{"compound": "film of TiSi2 (010) (Fddd) on GaSe (0001) (P63/mmc)", "method": "r2SCAN+rVV10 with HSE06 band edges", "remark": "this method failed a lab check: a barrier's change between two metals on one substrate", "E_c − E_F at the interface [eV]": 0.45, "E_F − E_v at the interface [eV]": 1.35}
{"compound": "substitutional Sn on the Al or In site at the In0.5Al0.5As/InP(001) heterointerface", "system": "1.43×10¹⁴ per cm²", "method": "HSE06", "dopant energy at the interface relative to that in bulk InP [eV]": -0.14, "dopant energy at the interface relative to that in bulk In0.5Al0.5As [eV]": -0.02, "energy of partitioning from InP into In0.5Al0.5As [eV]": -0.12}
{"compound": "Ge (111) covered by ScAs", "method": "r2SCAN with HSE06 band edges", "remark": "this method failed its lab check", "E_c − E_F at the interface [eV]": 0.08, "E_F − E_v at the interface [eV]": 0.57}
{"compound": "Pt_Ni substitutional defect at the interface between NiGe(001) and Ge(001)", "system": "1.03×10¹⁴ per cm²", "method": "HSE06", "remark": "the contact is strongly strained; an idealized interface; the same calculation in r2SCAN failed its lab check", "dopant energy at the interface relative to that in bulk NiGe [eV]": -0.17}
{"compound": "cubic ZrO2 (110) with a La2SiO5 (10-1) overlayer", "method": "r2SCAN+rVV10", "separation work [J m⁻²]": 1.49, "shortest nearest-neighbour distance across the interface [Å]": 2.02, "interfacial dipole [eV]": 0.31}
{"compound": "Mo (110)–AlN (11−20) (wurtzite type) interface", "method": "r2SCAN+rVV10", "remark": "this method failed its lab check", "ideal work of separation (W_sep) [J m⁻²]": 2.56, "interfacial work of adhesion (bounded above by 2γ of the metal) [J m⁻²]": 2.56, "equilibrium wetting angle θ_eq [deg]": 104}
{"compound": "HfS2 on In2Se3-up", "method": "HSE06 with r2SCAN's spin-orbit shift", "calculated band gap E_g of the bottom layer [eV]": 1.504, "calculated band gap E_g of the top layer [eV]": 2.007}
{"compound": "BaxSr1−xHfO3 (x = 0.5)/LaAlxLu1−xO3 (x = 0.25), (001) orientation, at the in-plane lattice constant of Ba0.5Sr0.5HfO3", "method": "a dielectric-dependent hybrid+SOC", "remark": "this method failed a lab check: barrier for electrons", "conduction band offset ΔE_c (positive if lower in the first layer) [eV]": 1.155}